MACE-MPA-0 (machine-learned potential) predicts that tetragonal CuZr₂Y (space group #99) has a volume of 22 Å³/atom.

DFT (r2SCAN) predicts that hexagonal Mo₂Si₂C (space group #194) has a density of 6.199 g/cm³, a mean distance to the nearest neighbour of 2.203 Å, a lattice constant a of 3.122 Å, a lattice constant c of 16.50 Å and a mean distance from the Si site to its 10 nearest neighbours of 2.875 Å.

DFT (LDA) gives Mo2Si (space group P-3m1) an energy of formation of -0.1 eV/atom.

DFT (r2SCAN) gives tetragonal ZnAgLi₂ (space group #123) (under an applied pressure of 6 GPa) a lattice constant a of 3.097 Å, a lattice constant c of 5.588 Å, a density of 5.796 g/cm³, a mean distance to the nearest neighbour of 2.591 Å and a mean distance from the Li site to its 12 nearest neighbours of 2.714 Å.

DFT (r2SCAN) gives In2GaAlSb4 (space group Amm2) (remark: doubtful: the gap is so narrow that the bands may be inverted) a mean electron mass of 0.03 m_e.

DFT (r2SCAN) predicts that orthorhombic SnCs₂P₂ (space group #72) has a static permittivity of 11.

rev-vdW-DF2 gives Cd4PbS3Te2 (space group R3m) a calculated band gap of 0.2 eV.

DFT (r2SCAN) predicts that trigonal Pt₂HfO₆ (space group #162) has an energy of formation of -1.7 eV/atom.